At the GGA-PBEsol level, YAgSSe [Cmm2] (+1.5% uniaxial strain along [010]) shows a frequency of the lowest Γ-point optical mode (negative values denote imaginary frequencies) of 40.14 cm⁻¹.
According to r2SCAN+D3(BJ), Mg2Ga2S2Se3 [P-3m1, trigonal] has a frequency of the lowest Γ-point optical mode (negative values denote imaginary frequencies) of 34.59 cm⁻¹.
At the r²SCAN level, NbNi5 [Cmmm, orthorhombic] shows a frequency of the lowest Γ-point optical mode (negative values denote imaginary frequencies) of 160.8 cm⁻¹.
At the r2SCAN+rVV10 level, Ge3O4 [P21/c, monoclinic] shows a frequency of the lowest Γ-point optical mode (negative values denote imaginary frequencies) of 107.5 cm⁻¹.
At the GGA-PBEsol level, HgCd3Se3Te [P3m1, trigonal] shows a frequency of the lowest Γ-point optical mode (negative values denote imaginary frequencies) of 20.04 cm⁻¹.
According to r²SCAN, Zn2GaAl3O8 [R-3m, rhombohedral] ((0001) biaxial strain, ε = +2.4%) has a frequency of the lowest Γ-point optical mode (negative values denote imaginary frequencies) of 179.6 cm⁻¹, an average κL at 300 K of 19.01 W m⁻¹ K⁻¹, an in-plane (⊥ c) lattice thermal conductivity at 300 K of 18.20 W m⁻¹ K⁻¹, a c-axis κ_lat at 300 K of 20.64 W m⁻¹ K⁻¹ and a lattice thermal conductivity (κxx + κyy + κzz)/3 at 300 K with one isotope per element of 19.39 W m⁻¹ K⁻¹.
According to GGA-PBEsol, tetragonal copper cadmium germanium selenide has a frequency of the lowest Γ-point optical mode (negative values denote imaginary frequencies) of 44.16 cm⁻¹, an average κL at 300 K of 4.458 W m⁻¹ K⁻¹, an in-plane (⊥ c) lattice thermal conductivity at 300 K of 4.621 W m⁻¹ K⁻¹, a c-axis κ_lat at 300 K of 4.132 W m⁻¹ K⁻¹ and a lattice thermal conductivity (κxx + κyy + κzz)/3 at 300 K with one isotope per element of 4.518 W m⁻¹ K⁻¹.
According to SevenNet-l3i5 (machine-learned potential), YGa2AlN4 [Pm, monoclinic] has a frequency of the lowest Γ-point optical mode (negative values denote imaginary frequencies) of 115.2 cm⁻¹.
According to PET-OMAD-S (machine-learned potential), Mg4Pt3AuGa2 [C2, monoclinic] (+3% biaxial strain parallel to (001), zero out-of-plane strain) has a frequency of the lowest Γ-point optical mode (negative values denote imaginary frequencies) of 52.52 cm⁻¹.
At the r2SCAN+D3(BJ) level, ordered W0.25Mo0.75Se2 [P-6m2, hexagonal] (-0.75% strain applied along the [11-20] axis) shows a frequency of the lowest Γ-point optical mode (negative values denote imaginary frequencies) of 16.74 cm⁻¹.
At the r²SCAN level, Ba3SiSe5 [I4/mcm, tetragonal] shows a frequency of the lowest Γ-point optical mode (negative values denote imaginary frequencies) of 37.43 cm⁻¹, an average electronic part of the relative permittivity of 5.445, a n∞ (orientational average) of 2.333 and a double refraction (ne − no) of 0.036.
According to MACE-MPA-0 (machine-learned potential), Nb5Ni [Cmmm, orthorhombic] ((001) biaxial strain, ε = +1%) has a frequency of the lowest Γ-point optical mode (negative values denote imaginary frequencies) of 86.60 cm⁻¹.
According to MACE-MPA-0 (machine-learned potential), Lu3O4Br [P4/mmm, tetragonal] has a frequency of the lowest Γ-point optical mode (negative values denote imaginary frequencies) of -46.72 cm⁻¹.
At the GGA-PBEsol level, anti-CdI2-type dititanium oxide (-1% strain applied along the [1-100] axis) shows a frequency of the lowest Γ-point optical mode (negative values denote imaginary frequencies) of 162.6 cm⁻¹.
According to GGA-PBEsol, Na2AlGaS4 [I-4, tetragonal] has a frequency of the lowest Γ-point optical mode (negative values denote imaginary frequencies) of 90.70 cm⁻¹, an average electronic part of the relative permittivity of 4.451, a n∞ (orientational average) of 2.110 and a double refraction (ne − no) of -0.001.
At the r²SCAN level, ordered ZnS0.2Se0.8 [R3m, rhombohedral] shows a frequency of the lowest Γ-point optical mode (negative values denote imaginary frequencies) of 39.23 cm⁻¹.
At the PET-OMat-S (machine-learned potential) level, nickel germanide (NiGe) [P63/mmc, hexagonal] (at the lattice parameters of NiSn) shows a frequency of the lowest Γ-point optical mode (negative values denote imaginary frequencies) of 77.90 cm⁻¹.
At the BEEF-vdW level, RbAgTe [P4/nmm, tetragonal] shows a frequency of the lowest Γ-point optical mode (negative values denote imaginary frequencies) of 24.94 cm⁻¹.
At the GGA-PBEsol level, TaTiCN [Pmm2, orthorhombic] shows a frequency of the lowest Γ-point optical mode (negative values denote imaginary frequencies) of 133.6 cm⁻¹.
At the PET-OMat-S (machine-learned potential) level, ordered NbSe0.75S0.25 [P-6m2, hexagonal] shows a frequency of the lowest Γ-point optical mode (negative values denote imaginary frequencies) of 92.58 cm⁻¹.
At the PET-MAD-S 1.6 (machine-learned potential) level, LaAuAs [P63/mmc] shows a frequency of the lowest Γ-point optical mode (negative values denote imaginary frequencies) of 23.04 cm⁻¹.
At the PET-OMat-S (machine-learned potential) level, MgScSe2 [R-3m, rhombohedral] shows a frequency of the lowest Γ-point optical mode (negative values denote imaginary frequencies) of 125.3 cm⁻¹.
At the GGA-PBEsol level, RbNaLi2Te2 [P4mm, tetragonal] shows a frequency of the lowest Γ-point optical mode (negative values denote imaginary frequencies) of 59.94 cm⁻¹, an average κL at 300 K of 1.016 W m⁻¹ K⁻¹, an in-plane (⊥ c) lattice thermal conductivity at 300 K of 1.256 W m⁻¹ K⁻¹, a lattice thermal conductivity (κxx + κyy + κzz)/3 at 300 K with one isotope per element of 1.024 W m⁻¹ K⁻¹, an average electronic part of the relative permittivity of 4.761 and a n∞ (orientational average) of 2.182.
At the GGA-PBEsol level, La3Y3Zn3AlIn2 [Imm2, orthorhombic] shows a frequency of the lowest Γ-point optical mode (negative values denote imaginary frequencies) of 35.05 cm⁻¹.